First-principles data

Compound, Symmetry, System, Theory, Work function [eV], experiment
SmNiBN, P4/nmm, "(111) face, spin-unpolarized", r2SCAN, 2.93, -
ZrPd₂, I4/mmm, (112) face, r2SCAN, 3.88, -
alpha-zirconium, -, (202̄3) face, r²SCAN+D4, 3.56, "Zr (P63/mmc): work function 4 eV (polycrystal, preferred literature value)"
Fe₈NiPd₃, P4/mmm, (113) face, r2SCAN, 4.77, -
Mg3GeBr3, Pm-3m, (110) surface, PBEsol, 5.31, -
In₇Si₂O₈, Fm3̄m, (111) face, PBEsol, 4.33, -
WP, I41md, (110) surface, r2SCAN, 4.71, -
LuMgAu₂Sn₂, P4̄m2, (113) face, r2SCAN, 4.18, -
ordered Hf₀.₂₅Ti₀.₇₅, P6₃/mmc, (303̄1) face, r2SCAN, 3.87, -
TiNb₂, P3̄m1, (213̄0) face, r²SCAN+rVV10, 4.29, -
RhSi₂, Fm3̄m, (110) face, r2SCAN, 4.94, -
CaCu4Au, P-6m2, (11-20) surface, r2SCAN, 3.94, -